First-principles data

tetragonal AgCu2I4 (I-4), neutral Ag_Cu (site 2 of 2), 35-atom simulation cell by r2SCAN-L → density of electronic states g(E) within roughly 0.4 eV on either side of the Fermi level 0.795 states/eV per atom
rhombohedral Ti2NbMo3N6 (R3), Zr_Ti (site 1 of 2), on 1 of 8 sublattice sites by DFT (r2SCAN) → density of electronic states g(E) within roughly 0.4 eV on either side of the Fermi level 0.347 states/eV per atom
rhombohedral ZrNb5N6 (R32), neutral V_Nb (site 2 of 2), 48-atom simulation cell by hybrid DFT (HSE06) → density of electronic states g(E) within roughly 0.4 eV on either side of the Fermi level 0.211 states/eV per atom
trigonal Mo2Cr2CN3 (P3m1), vanadium-on-Cr substitution (site 1 of 2), 25% V doping by DFT (r2SCAN) → density of electronic states g(E) within roughly 0.4 eV on either side of the Fermi level 0.440 states/eV per atom